Simulation summary

compound & symmetry & system & functional & remark & result \\
\hline
gaseous InCl(NH2)2 & - & name: diamidochloroindium & ωB97M-V//ωB97X-D3(BJ) & - & cation relaxation energy (E$_{relaxed}$ − E$_{neutral}$ geometry) -0.71 eV; ΔE$_{relax}$ (anion, neutral geometry → anion geometry) -1.00 eV \\
dissociation of adsorbed CCHCHCHCC into adsorbed CHCHCHC and C2 on the Al-terminated RuAl(100) surface & - & - & r2SCAN+rVV10//rev-vdW-DF2 & not checked against measurements & reaction energy E$_{rxn}$, non-interacting separate adsorbates 0.59 eV \\
alpha-tin monoxide & - & Na$_{\mathrm{Sn}}$ center, under the most favourable growth conditions for the dopant, Δμ_Na = -1.54 eV and Δμ_Sn = 0 eV relative to the elemental phases & r2SCAN+rVV10 with HSE06 band edges + a hydrogenic model with r2SCAN's band mass & an unsure finite-size correction; not checked against measurements & formation energy E$_f$ of the defect with charge 0 for a Fermi level at the top of the valence band 0.49 eV \\
N dangling bond (backed by three Ga) near the interface of Al$_{2}$SiO$_{5}$ on GaN(0001) & - & 1.2 Å inside GaN from interface 2 between its (000$\bar{1}$) N face and Al$_{2}$SiO$_{5}$, Fermi level at the GaN valence band maximum, H$_{2}$ molecule as reference & r²SCAN & one site in one model; not checked against measurements & E$_f$ from the H-passivated site, q = +1 2.16 eV; E$_f$ from the H-passivated site, q = 0 2.46 eV; E$_f$ from the H-passivated site, q = -1 3.59 eV \\
Σ25 (710)[001] symmetric tilt grain boundary in diamond-cubic Si & - & - & PBEsol & from thin grains and few k-points, so it can be tenths of an eV off; the cell has a built-in field & E$_{HO}$ − E$_{VBM}$(bulk) -0.23 eV; lowest unoccupied state energy referenced to the bulk conduction-band minimum 0.07 eV \\
amorphous InGaZnO$_4$ with a low mass density of 4.75 g cm⁻³ & - & Ga atom (bonded to 4 O; 3.92 Å from the defect) at an O vacancy holding one H (charge -1; as H on metal; the missing O was bonded to 1 Ga and 3 Zn; nearest metals Ga at 1.7 Å, Zn at 1.8 Å, Zn at 2.1 Å, Ga at 3.7 Å and In at 3.7 Å) & LAK on r2SCAN geometries & such values missed their lab check; a learned potential made the glass; it may ionize in a larger cell; metals trap two of the electrons, and in HSE06 such forms are almost never as stable as charge +1 & ⁷¹Ga quadrupolar coupling constant C_Q 14.1 MHz \\
organosilicate glass (SiCOH) with CH2 as a quarter of its bridges (modelled as Si32C16O48H32) & - & reaction Si-O + H2 → Si-H + H-O of one molecule with one Si-O bond, at one 1.63 Å bond picked for a low transition state, with the attacked Si bonded to 3 O and 1 C, and the leaving O to 2 Si at an angle of 138° to the bond & transition-state theory on r2SCAN+rVV10 & not checked against measurements; the glass is a bond-switching model; no tunnelling or back reaction & log₁₀(k$_0$/s⁻¹) at 25 °C, with the zero-point term absorbed into the prefactor k$_0$ 9.4; common logarithm of the rate constant in s⁻¹ at T = 400 °C, given a molecule neighboring the bond -7.7; log10(r/s⁻¹) for the per-bond rate r at 400 °C and an equilibrium gas pressure of 1 bar -10.1; log₁₀(k$_0$/s⁻¹) at 400 °C, with the zero-point term absorbed into the prefactor k$_0$ 9.4; common logarithm of the rate constant in s⁻¹ at T = 900 °C, given a molecule neighboring the bond -0.6; log10(r/s⁻¹) for the per-bond rate r at 900 °C and an equilibrium gas pressure of 1 bar -3.0 \\
Nd-doped tetragonal (P42/nmc) HfO$_2$ with Nd on 6.25% of cation sites and compensating vacancies on 1.56% of O sites & - & Hf$_{30}$Nd$_2$O$_{63}$ SQS supercell, one configuration, matched to the polar phase's (111) plane at 0% biaxial strain, own lowest-energy orientation & r2SCAN+rVV10 & this method missed its lab check; the tetragonal cell is distorted, and is tetragonal only on average & mean strain-clamped static permittivity, electronic plus ionic 33.2; out-of-plane static dielectric constant (constant strain, fourfold axis ~55° from the surface normal) 35.0; lowest principal static κ at fixed strain 22.6; ε$_2$^S (static, ε$_1$^S ≤ ε$_2$^S ≤ ε$_3$^S, principal values) 31.4; maximum principal value of the clamped static dielectric tensor (constant strain) 45.6 \\
Cl substituting for Al at the Σ3 (111)[1-10] symmetric tilt grain boundary in CsCl-type NiAl & - & 3.52 solute atoms per nm² & r²SCAN & the solute changed the boundary's structure & nearest-neighbor Cl-Ni distance (shortest) 2.17 Å; nearest-neighbor Cl-Al distance (shortest) 2.38 Å; chlorine solute charge by Bader partitioning -0.78 e; extra boundary-normal displacement of the grains compared with the clean boundary (positive = expansion) 0.24 Å \\
a-SiC:H with 42 at.% H (modeled as Si$_{40}$C$_{44}$H$_{60}$) & - & reaction Si-CH3 + NH3 → Si-NH2 + CH4 of one molecule with one Si-CH3 bond, at one 1.89 Å bond picked as typical, with the attacked Si bonded to 4 C, and the leaving C to 3 H and 1 Si at angles of 111°, 111° and 112° to the bond, with the molecule beside it, before it reacts & r2SCAN+rVV10 & the glass is a bond-switching model & leaving-group distance d(Si–C_lg) at the attacked Si 1.90 Å; distance of the molecule's nitrogen atom from the attacked silicon atom 3.64 Å; distance between the N of the molecule and the transferred H 1.02 Å; interatomic distance between the departing C and the migrating H 2.83 Å \\
Cl substituting for W at the (112)[1-10] symmetric tilt grain boundary in C11b WSi2 & - & one solute atom per 0.82 nm² & r²SCAN & not checked against measurements & Rice-Wang change in work of separation per solute atom, solute at its most stable site on either fracture surface (negative if embrittling) -4.61 eV; ΔW$_{sep}$ (solute at its lowest-energy fracture-surface site) -0.90 J/m²; free surface segregation energy E$_{seg}$ (bulk WSi$_2$ substitutional reference, solute in its lowest-energy site on either fracture surface, exothermic negative) -6.53 eV \\
Ga–Te pair (neutral atoms, isolated) & - & lowest-lying state found, taken as positive with the positive pole at Te & scalar-relativistic r2SCAN & - & dipole moment at a separation of 0.3 Å -1.46 D; dipole moment at a separation of 0.35 Å -0.50 D; dipole moment at a separation of 0.45 Å -1.04 D; dipole moment at a separation of 0.5 Å -0.82 D; dipole moment at a separation of 0.6 Å -3.52 D; dipole moment at a separation of 0.7 Å -0.20 D \\
gas-phase DEA channel RhCl(OH) + e⁻ → RhCl⁻ + OH & - & - & ωB97M-V//ωB97X-D3(BJ) & not checked against measurements; spin-contaminated & E$_{th}$ (thermochemical, 0 K) 1.40 eV \\
non-polar Pbcn phase of HfO$_2$ with 3.12% of the cations replaced by Ba and 1.56% of the O sites vacant for charge compensation & - & Hf$_{31}$BaO$_{63}$ SQS supercell, one configuration, matched to the polar phase's (001) plane at +1% biaxial strain, own lowest-energy orientation & r2SCAN+rVV10 & - & effective coordination number around Ba 6.1; average first-shell bond length of Ba 2.602 Å; effective coordination number around Hf 5.8; average first-shell bond length of Hf 2.095 Å; effective coordination number around O 2.9; average first-shell bond length of O 2.097 Å \\
normal Zn-O bond near the interface of a-Al$_2$O$_3$ on a-InGa$_3$Zn$_2$O$_8$ & - & 0.5 Å into the amorphous InGa3Zn2O8 from interface 2, total charge 0, reaction: Zn-O + H2 → Zn-H + H-O & r2SCAN+rVV10 & one path at one site in one model; the H2 is bound to the site; the start is hardly a minimum; not checked against measurements & forward barrier height 0.01 eV; energy of reaction (final minus initial state) -0.14 eV \\
the aqueous cleavage of the Si-C bond of Si(CH2SiH3)(OH)2-CH2SiH3 (a cluster model of SiC or SiCO) by HF2⁻ & - & 3 further explicit waters, etchant at 1 mol/L, associative path & LC-ωPBE-D3(BJ)/SMD//B3LYP-D4 & this method missed its lab check; the change with temperature is unreliable & decadic logarithm of the Eyring–Polanyi rate per bond in s⁻¹ at 80 °C with etchant at 1 mol dm⁻³ -13.6 \\
CuAu-I ordered InGaAs$_2$ & P$\bar{4}$m2, no. 115 & V$_{\mathrm{Ga}}$ center, ordered alloy, lowest-energy configuration for each charge state & HSE06 & not checked against measurements & relaxation volume at charge -3, Fermi level at the top of the valence band -13.2 Å^3; trace of the relaxation volume tensor for q = -3, E$_F$ at the CBM -63.1 Å^3; change in formation energy per unit tensile biaxial strain in the (001) plane for charge state -3 with the Fermi level at the valence band maximum 127 meV/%; strain derivative of the defect formation energy, dE_f/dε, for uniaxial tensile stress along [100] (tetragonal cell axes), q = -3, E$_F$ at the VBM 62 meV/% \\
silicon nitride wet-etch step in which aqueous HF with H$_3$PO$_4$ breaks the Si-N bond of the model cluster Si(NH$_2$)$_2$(OH)-NHSiH$_3$ & - & 3 additional explicit water molecules, 1 M preassociated etchant, associative pathway & ωB97M-V/SMD//B3LYP-D4 & this method missed its lab check; the change with temperature is unreliable; the vibrations don't confirm a saddle; probably overstates the barrier, as another protonated group would leave first; ωB97M-V's Si-N barriers are far below those from measured etch rates & overall free-energy barrier ΔG‡ (80 °C, largest climb from the reactants or any earlier minimum, even an off-pathway one) 70.1 kJ mol⁻¹; log10(k$_{Eyring}$/s⁻¹) per bond at 80 °C with 1 mol/L pre-associated etchant 2.5; overall free-energy barrier ΔG‡ (160 °C, largest climb from the reactants or any earlier minimum, even an off-pathway one) 71.3 kJ mol⁻¹; log10(k$_{Eyring}$/s⁻¹) per bond at 160 °C with 1 mol/L pre-associated etchant 4.4 \\
OSG (SiCOH) with one methyl group per three Si atoms (modeled as Si$_{30}$C$_{10}$O$_{55}$H$_{30}$) & - & reaction Si-CH3 + HF → Si-F + CH4 of one molecule with one Si-CH3 bond, scission of one 1.84 Å bond chosen for its low-lying transition state, with 3 O and 1 C around the attacked silicon and 3 H and 1 Si around the leaving carbon, whose other bonds lie 110°, 111° and 112° from it & PBE0-D3(BJ) on r2SCAN+rVV10 geometries & not checked against measurements; the glass is a bond-switching model & energy of the unreacted molecule adjacent to the bond vs. the isolated molecule and guest-free glass -0.35 eV \\
(203)[010] symmetric tilt grain boundary in C11b MoSi$_2$ & - & - & LAK + Landauer transport & the same calculation in r2SCAN missed its lab check on pure metals' clean boundaries; sensitive to the cell, as the crystal has few channels & ASR (area-specific resistance) 17.5 fΩ m²; mean electron reflectance 67.3 %; G/A (Landauer) 0.03843 ×10¹⁵ S/m² \\
interstitial Se atom located within the sheet of suspended single-layer Janus 2H-MoSSe & - & - & HSE06 & the same atoms are lower as another defect; such values missed their lab check & (0/-) CTL above the VBM 2.00 eV; (0/-) CTL below the CBM 0.11 eV; vacuum-referenced (0/-1) charge transition level -4.07 eV \\
the sublimation Al2(dmae)2(Me)4(s) → Al2(dmae)2(Me)4(g) & - & molecular crystal, space group Pccn, 4 formula units per primitive cell, hypothetical packing copied from the In analogue & r2SCAN+rVV10//rev-vdW-DF2 & the same calculation in rev-vdW-DF2 missed its lab check on differences between like compounds & static-lattice sublimation energy 126.5 kJ mol⁻¹; sublimation enthalpy ΔH$_{sub}$ at 298 K 121.8 kJ mol⁻¹ \\
a-SiO$_2$ (4.1 Si-CH$_3$/nm²) & - & O atom (in O2; bonded to O, and to C of the surface) of reacted O3 (split into CH3O (with CH3 from the slab, with no bond to the surface) and O2 (on C and Si)), 0.69 nm⁻² coverage & PBEsol ΔSCF on r2SCAN+rVV10 geometries & not checked against measurements; one small patch, and a learned potential made the glass; other products may be lower; less sure, as electrons probably drifted into a level that the hole pulls down & core-level O 1s binding-energy shift (relative to O bonded to 2 O in gaseous O3) -8.56 eV \\
clean (111) surface of copper & - & reaction toluidine → C7H8N* + H* (by C-H scission; toluidine = p-toluidine), 0.88 nm² periodic slab model & optB88-vdW//r2SCAN+rVV10 & r2SCAN+rVV10 missed its lab check on barriers & E$_a$ from the adsorbed state 1.58 eV; apparent barrier (transition state vs. separated reactants) 0.48 eV \\
the reactant complex of the gas-phase reaction Hf(CH3O)(MeCp)2(CH3) + SiH3NHSiH3 → Hf(N(SiH3)2)(CH3O)(MeCp)(CH3) + MeCpH & - & singlet; second reactant: a molecular model of an imide bridge; surface modeled: silicon nitride; MeCpH: 1-methylcyclopentadiene & PW6B95-D3(BJ)//ωB97X-D3(BJ) & not checked against measurements & ΔH(298 K) relative to separated reactants -32.8 kJ mol⁻¹ \\
the aqueous cleavage of the Si-O bond of Si(OSiH3)2(NH2)-OSiH3 (a cluster model of silicon oxynitride) by HF2⁻ & - & 3 further explicit waters, etchant at 1 mol/L, associative path & B3LYP-D4/C-PCM & this method missed its lab check; probably overstates the barrier, as another protonated group would leave first & Gibbs free energy increase at 25 °C between the two points that define the ωB97M-V barrier 68.1 kJ mol⁻¹ \\
gaseous CoOBr & - & name: bromooxocobalt & binary-encounter-Bethe (BEB) theory on Hartree-Fock orbitals with an ωB97M-V threshold & not checked against measurements; its ionization threshold is unsure; Hartree-Fock's electronic state may differ from DFT's & rate coefficient for ionization by electron impact (Maxwell–Boltzmann distribution, k_BT_e = 2 eV) 2e-16 m³/s; rate coefficient for ionization by electron impact (Maxwell–Boltzmann distribution, k_BT_e = 3 eV) 1.7e-15 m³/s; rate coefficient for ionization by electron impact (Maxwell–Boltzmann distribution, k_BT_e = 5 eV) 1.1e-14 m³/s; rate coefficient for ionization by electron impact (Maxwell–Boltzmann distribution, k_BT_e = 10 eV) 5.7e-14 m³/s \\
gas-phase dissociation GeMe3(StBu) → GeMe3 + StBu & - & - & r2SCAN-D4//ωB97X-D3(BJ) & not checked against measurements & ΔE$_{diss}$(0 K) 3.24 eV \\
In2O3 (Ia-3) with Mo on 6.25% of the In sites (1.9×10²¹ cm⁻³) & - & periodic array of neutral dopants, site beside 6 O, at the undoped r2SCAN lattice, site symmetry -3 & r²SCAN & not checked against measurements; another form is close in energy, and other methods may prefer it; dopant states pin the Fermi level, so the carrier count is an estimate & spin-orbit correction to the Fermi energy measured from the conduction band minimum of the undoped host with rigid bands at the same electron density -0.001 eV \\
zinc-blende BP & F-43m & Sb on B's site, neutral, 1e20 defects/cm³ & PBEsol (partly with r2SCAN force constants) + T-matrix and Boltzmann transport & the same calculation in r2SCAN missed its lab check; rough, as its electronic state depends on the k-points & mean phonon-defect scattering rate at 1.5 THz (mass perturbation only) 0.61 ns⁻¹; mean phonon-defect scattering rate at 2 THz (mass perturbation only) 2.4 ns⁻¹; mean phonon-defect scattering rate at 3 THz (mass perturbation only) 28 ns⁻¹; mean phonon-defect scattering rate at 4 THz (mass perturbation only) 400 ns⁻¹; mean phonon-defect scattering rate at 6 THz (mass perturbation only) 94 ns⁻¹; mean phonon-defect scattering rate at 8 THz (mass perturbation only) 70 ns⁻¹ \\
a 2-atom Cu cluster on bare GaAs(110) & - & lowest form found, unreacted with the surface & HSE06+D3(BJ)//r2SCAN+rVV10 & the same calculation in r2SCAN+rVV10 missed its lab check & energy per atom to break the cluster up completely into isolated adatoms on the surface 0.61 eV; energy to remove one atom from the cluster as an isolated adatom 1.23 eV; E$_b$/n relative to isolated gas-phase atoms (positive = bound) 2.73 eV \\
O vacancy in the vicinity of the a-InGaZnO$_4$/a-Al$_2$O$_3$ interface & - & site with 2 Al and 2 In neighbors in amorphous Al$_2$O$_3$, 0.4 Å away from interface 2 & HSE06 & one site in one model; this method missed its lab check & Fermi contact coupling of 115In at the atom carrying the most spin, charge state +1 3695.8 MHz \\